DFT results

ωB97M-V//ωB97X-D3(BJ) predicts that the homogeneous gas reaction Nb(CH3O)5 + H → Nb(CH3O)4(HCHO) + H2 (abstraction by H) (remark: this method missed its lab check on transition metals' reaction enthalpies) has an enthalpy of reaction at 298 K of -44.5 kJ/mol, a reaction free energy ΔG at 100 °C and 1 bar of -54.1 kJ/mol, a reaction free energy ΔG at 200 °C and 1 bar of -57.0 kJ/mol, a reaction free energy ΔG at 300 °C and 1 bar of -60.0 kJ/mol and a reaction free energy ΔG at 400 °C and 1 bar of -63.1 kJ/mol. r2SCAN predicts that Si_Ta–V_Ta defect complex in Ta2Si in I4/mcm, #140 (remark: not checked against measurements) has a binding energy of the complex (Ta vacancy and Si on Ta's site, positive means attraction) of 0.74 eV. rev-vdW-DF2 predicts that the surface reaction PF2O_ads → PF2_ads + O_ads on single-crystal Ir(111) (remark: not checked against measurements) has a reaction energy with each species adsorbed separately of 0.44 eV. LDA gives a perovskite SrTiO3 supercell of 4 formula units with 2 Ti replaced by Er and 1 O removed (minimum-energy configuration among those sampled, fully optimized, Pm symmetry, a ≤ b ≤ c in pseudocubic notation, monodomain, clamped-cell response at 0 K) (remark: the same calculation in r2SCAN+rVV10 missed its lab check; omits the quantum motion that keeps real SrTiO3 non-polar) a mean static dielectric constant ε_0 of 20.7, an ε_s along a of 24.0, a static permittivity in the b direction of 21.5 and a static relative permittivity along the c axis of 16.5. HSE06 on r2SCAN+rVV10 geometries predicts that cubic zinc-blende Al0.75Sc0.25N with 12.5% of the cations substituted by B (relaxed lattice parameters and positions (zero stress), one Al30Sc12B6N48 SQS, no configurational averaging) (remark: not checked against measurements) has a ΔE_v relative to wurtzite (anion alignment) of -0.29 eV and an E_CBM − E_CBM(wurtzite), aligned at the anions of -0.39 eV. r2SCAN gives an O atom (bonded to 3 In and 1 Zn; 3.56 Å from the defect) at an O vacancy (charge 0; the missing O was bonded to 2 In and 1 Zn; nearest metals In at 1.4 Å, In at 2.1 Å, Zn at 2.2 Å, In at 3.2 Å and Zn at 3.3 Å) in a-In–Ga–Zn–O with cation ratio In:Ga:Zn = 5:1:3 (remark: such values missed their lab check; a learned potential made the glass) a NQCC C_Q for ¹⁷O of -1.23 MHz and an electric field gradient asymmetry parameter of 0.20. harmonic transition-state theory on optB88-vdW//rev-vdW-DF2 predicts that the reaction Ti(N(CH3)2)2* + H* → Ti(N(CH3)2)* + HN(CH3)2* on Si/Ti-terminated C54-TiSi2(131) (axes a < b < c) (remark: the same calculation in rev-vdW-DF2 missed its lab check on barriers; the saddle has no imaginary mode on a rigid slab; the surface itself rearranges; the saddle is only one stage's, and another may be higher; DFT didn't follow the whole path) has a common logarithm of the rate constant of the forward reaction in s⁻¹ per site, at 200 °C and unit coverages of -4.2, a common logarithm of the rate constant of the forward reaction in s⁻¹ per site, at 300 °C and unit coverages of -1.3, a common logarithm of the rate constant of the forward reaction in s⁻¹ per site, at 400 °C and unit coverages of 0.6 and a log₁₀(k_−1/s⁻¹), reverse step, per site with θ = 1 for each reacting adsorbate, T = 300 °C of 7.4. r2SCAN+rVV10 gives Ga-substituted polar orthorhombic Hf0.5Zr0.5O2 with Ga on 12.5% of cation sites and 3.12% of the O sites vacant to compensate it (biaxially strained (-2%) (001) film, one Hf14Zr14Ga4O62 special quasi-random supercell, monodomain state, direction 1 the long axis and direction 3 the polar axis, with P measured from fluorite) (remark: not checked against measurements) an out-of-plane d33,f of a substrate-clamped film of -2.66 pm/V. r2SCAN predicts that Si on N's site next to a vacancy of N in beta-Si3N4 in P63/m (on the N site with 3 Si neighbours at a mean 1.73 Å and the N site with 3 Si neighbours at a mean 1.74 Å, net spin 1 μB at charge +3 and 0 μB at charge +2) (remark: the pair isn't bound at some charges; one charge would lose its carrier to a band; such values missed their lab check) has a ħω_eff, charge state q = +3, along the +3/+2 configuration coordinate of 48 meV, an E_rel (q = +2, from the q = +3 geometry) of 0.63 eV, a Huang–Rhys factor on the q = +2 potential energy surface, starting from the q = +3 structure of 9.6, a ħω_eff, charge state q = +2, along the +3/+2 configuration coordinate of 53 meV and a spectral width of the emission at T = 0 K (e⁻ capture, initial q = +3) of 0.53 eV. HISS gives Pd on Hf's site in monoclinic HfO2 in P21/c (net spin 0 μB at charge -2 and 1 μB at charge -3) (remark: the host also self-traps holes; such values missed their lab check) a vertical emission energy for radiative capture of a hole by the defect in charge state -3 of 3.49 eV and a vertical photoionization energy for hole emission from charge state -2 of 6.45 eV. PBE0-D3(BJ)//ωB97X-D3(BJ) gives the gas-phase DEA pathway of GaF3(CO) with GaF3⁻ as the ionic fragment and CO as the neutral fragment (remark: not checked against measurements) an E_th (thermochemical, 0 K) of -1.35 eV. rev-vdW-DF2 predicts that an ordered monolayer of the amine C12H27N (R-NH2 → RNH2*, R = dodecyl) on pristine α-Al2O3(0001) (coverage 2.56 molecules nm⁻², 1 per surface cell) (remark: this kind of calculation missed its lab check; such changes were mostly too negative) has a coating-induced vacuum level shift without band bending of -1.74 eV. a collision-limit estimate on PBE0-D3(BJ) gives the gas-phase reaction TaCl → Ta + Cl (remark: not checked against measurements; spin-orbit coupling is treated only roughly; a ground state's spin is unsure) a log10 of an upper bound on the high-pressure rate constant in s⁻¹ at 200 °C of -30.8, a log10 of an upper bound on the high-pressure rate constant in s⁻¹ at 300 °C of -22.9 and a log10 of an upper bound on the high-pressure rate constant in s⁻¹ at 400 °C of -17.3. r2SCAN predicts that an O atom (bonded to 2 In and 2 Zn; 3.82 Å from the defect) at an O vacancy holding two H (charge +2; as one H on metal and a hydroxyl; the missing O was bonded to 1 In, 1 Ga and 1 Zn; nearest metals Ga at 1.8 Å, In at 2.1 Å, Zn at 2.6 Å, Ga at 3.1 Å and Zn at 3.8 Å) in low-density a-InGaZnO4 (ρ = 4.75 g/cm³) (remark: not checked against measurements; a learned potential made the glass; without the cell's charged background, about 0.2 eV higher per unit of positive charge; with the core hole its sign may differ) has an O 1s XPS binding energy shift (initial-state approximation) referenced to the mean of all O sites in the defect-free film of 0.32 eV and a ΔE_B(O 1s, initial state) with respect to the same site in the defect-free cell of 0.07 eV. r2SCAN+rVV10 predicts that Se-site P in free-standing 1T-SnSe2 single layer (remark: not checked against measurements) has a formation energy when neutral (from black P and solid Se) of 2.09 eV. rev-vdW-DF2 gives the surface reaction CH3CH2CH3_ads → CH3CH2CH2_ads + H_ads on single-crystal Rh(211) a d(C–H) at the transition state for the bond being cleaved of 1.57 angstrom, a ν‡ (magnitude of the imaginary frequency, fixed slab) of 762 cm⁻¹, a net adsorbate charge at the transition state from Bader analysis of -0.04 e and a zero-point vibrational energy correction to the forward reaction barrier of -0.14 eV. HSE06 ΔSCF on r2SCAN+rVV10 geometries predicts that a surface O atom (bonded to Si, and to La of the adsorbate; accepting an H bond from O; 0.3 Å below the adsorbate-free surface's top heavy atom; one of 2 alike) beside the adsorbed product of the step La-O-H* + Hf(NMe2)4 → La-O-Hf(NMe2)3* + HNMe2 (earlier: LaCp3 binds at O-H and loses Cp as CpH, then H2O replaces the grafted group's Cp with OH, releasing CpH (twice)) on (101)-oriented α-cristobalite SiO2 with a single-silanol surface concentration of 4.9 × 10¹⁴ cm⁻² (areal coverage of 0.61 per square nanometer) (remark: its lab check passed, but had no case like this; the product may have lower forms) has an O 1s binding energy (referenced to the vacuum level of the adsorbate-free surface, calibrated to one measured line) of 535.86 eV and an E_B(O 1s) − E_B(substrate O 1s) of -2.09 eV. PBE0-D3(BJ)//ωB97X-D3(BJ) predicts that the electron-induced dipolar dissociation of gaseous HNiPr2 into H⁻ and rearranged NiPr2⁺ (parent molecule: diisopropylamine) (remark: not checked against measurements) has an E_th (thermochemical, 0 K) of 8.39 eV. r2SCAN+rVV10//rev-vdW-DF2 gives the decomposition of adsorbed AlBr to Al and Br adatoms over aluminum-terminated Al3Ti(110) (remark: the same calculation in rev-vdW-DF2 missed its lab check) an energy barrier for the surface reaction from the adsorbed initial state of 0.75 eV and an energy of the activated complex relative to the reactant in the gas phase of -1.80 eV. harmonic transition-state theory on optB88-vdW//rev-vdW-DF2 gives the fragmentation of surface-bound Mo(NH3)F3 into surface-bound MoF3 and NH3 on the (001) face of beta-Mo2N terminated by molybdenum and nitrogen (remark: the same calculation in rev-vdW-DF2 missed its lab check on barriers) a log10 k_f(200 °C) in s⁻¹ of 2.7, a log10 k_f(300 °C) in s⁻¹ of 4.4 and a log10 k_f(400 °C) in s⁻¹ of 5.6. PBEsol on rescaled r2SCAN geometries predicts that an unsupported (0001) film with a thickness of 1.43 nm, made of MoP in P-6m2, #187 (9-layer slab, Mo-terminated on both sides) (remark: this method missed its lab check on elements' work functions) has a Φ of 4.17 eV. harmonic transition-state theory on optB88-vdW//rev-vdW-DF2 gives the surface reaction MoO2F_ads → MoO2_ads + F_ads on single-crystal Mo(321) (remark: the same calculation in rev-vdW-DF2 missed its lab check on barriers) a log10 k_f(200 °C) in s⁻¹ of 10.4, a log10 k_f(300 °C) in s⁻¹ of 10.8, a log10 k_f(400 °C) in s⁻¹ of 11.0 and a log₁₀(k_−1/s⁻¹), reverse step, per site with θ = 1 for each reacting adsorbate, T = 300 °C of 2.3. rev-vdW-DF2 gives CH2C(CH2)CH2O* decomposition to tmm* and O* over Ru(0001) (tmm: trimethylenemethane) a d(C–O) at the transition state for the bond being cleaved of 1.96 angstrom, a ν‡ (magnitude of the imaginary frequency, fixed slab) of 484 cm⁻¹, a net adsorbate charge at the transition state from Bader analysis of -1.09 e and a zero-point vibrational energy correction to the forward reaction barrier of -0.07 eV. LDA predicts that non-polar orthorhombic (Pbcn) HfO2 with Ce on 6.25% of the cation sites, with the dopants filling adjacent cation planes in turn, normal to the polar phase's c axis (Hf30Ce2O64 supercell, zero stress) (remark: not checked against measurements) has a computed energy gap (counting any defect levels) of 2.3 eV. ωB97M-V/SMD//B3LYP-D4 gives the aqueous cleavage of the Al-O bond of [Al(OH)3-OSi(OH)3]⁻ (a cluster model of a silicate of Al) by F⁻ (pathway with the entering group first bound to the metal, at 1 M etchant with 3 more explicit waters) (remark: this method missed its lab check; continuum solvation is poor at so high a charge; the metal has fewer neighbors than in many solids, so may react far more easily than its film; the metal may hold too few waters; ωB97M-V's barriers on metals are below measured ones; forms with a further bridge, which can be much lower, were left out) an activation free energy at 25 °C (largest rise from the reactants or any earlier minimum) of 51.1 kJ/mol and a base-10 logarithm of the per-bond Eyring rate in s⁻¹ at 25 °C and an etchant concentration of 1 mol L⁻¹ of 3.8. r2SCAN on HSE06 geometries gives a silicon–germanium divacancy (V(Si)–V(Ge)) in zinc-blende Si0.5Ge0.5 (an ordered alloy, charge -2, spin 1, about Cs symmetry, nucleus: Ge with 4 Si at 2.40 to 2.43 Å, 4.06 Å from the atom with the most spin, mean of 2 alike) a site spin magnetisation (Voronoi-cell integration) of 0.032 electrons. PBEsol predicts that perovskite CaTiO3 with 1 Mg for Ti and 2 La for Ca in 8 formula units (lowest arrangement found, stress-free, space group P1, pseudocubic axes a ≤ b ≤ c, single domain at 0 K and fixed strain) (remark: the same calculation in r2SCAN+rVV10 missed its lab check; the perovskite cell's tilts and polarity may come from its cation order; functionals disagree on how polar it is; the cell is polar, so this may be a frozen ferroelectric's response; r2SCAN+rVV10 overestimates undoped CaTiO3's permittivity) has a mean static dielectric constant ε_0 of 122, an ε_s along a of 198, a static permittivity in the b direction of 86.6 and a static relative permittivity along the c axis of 81.8. ωB97M-V/SMD//B3LYP-D4 with no outer waters gives aqueous [MoO2F3(H2O)]⁻ (distorted octahedral, singlet) a minimum Mo–F Wiberg bond order of 0.44, a highest Wiberg bond index (WBI) between Mo and F of 0.56, a lowest Wiberg bond index (WBI) among the molybdenum–oxo bonds of 1.69, a greatest Wiberg BO of any Mo–oxo bond of 1.75 and a Mo–O(H2O) WBI of 0.15. PBE0-D3(BJ)//ωB97X-D3(BJ) gives the gas-phase dissociative ionization e⁻ + Mo(NtBu)2Me → Mo(NtBu)2 + CH3⁺ + 2 e⁻ (remark: not checked against measurements; a ground state's spin is unsure) an E_th (thermochemical, 0 K) of 12.90 eV. HSE06 (relaxed in HSE06) predicts that N on O's site in amorphous In-Ga oxide (In:Ga = 3:1) (remark: a learned potential made the glass; not checked against measurements, and a related check on crystals missed) has a site-to-site standard deviation of the +1/-1 thermodynamic transition level of 0.23 eV, a site-to-site standard deviation of the +1/0 thermodynamic transition level of 0.30 eV, a site-to-site standard deviation of the 0/-1 thermodynamic transition level of 0.39 eV, a width (standard deviation) of the distribution over sites of VBM-referenced (+1/-1) transition levels of 0.26 eV, a width (standard deviation) of the distribution over sites of VBM-referenced (+1/0) transition levels of 0.33 eV and a width (standard deviation) of the distribution over sites of VBM-referenced (0/-1) transition levels of 0.40 eV. HISS gives C_Si near the interface of SiO2 with the polar (0001) and (000-1) faces of 4H-SiC (1.4 Å into the 4H-SiC from interface 2, the C face, (000-1), of 4H-SiC against SiO2, at a site bonded to 4 C, Fermi level at the VBM of 4H-SiC, against graphite and Si) (remark: one site in one model; not checked against measurements) an E^f (q = +1) of 3.58 eV, an E^f (q = 0) of 3.77 eV and an E^f (q = -1) of 7.72 eV. ωB97X-D3(BJ) predicts that the gas-phase protolysis TiF4 + (CH3)2NNH2 → Ti(CH3N(CH3)NH)F3 + HF has a d(Ti-F) for the reacting bond of reactant 1 of 1.74 angstrom, a BO_Mayer(Ti–F) of the reacting bond in reactant 1 of 0.98, a Hirshfeld charge of Ti in the first reactant of 0.84 e, a R_H–N (reacting bond in reactant 2) of 1.01 angstrom and a Mayer bond order of the reacting H-N bond in the second reactant of 0.99.